DFT results

orthorhombic Cu2 Si2 Zr1 (Cmcm) by r²SCAN -> average volume per atom 15 Å3/atom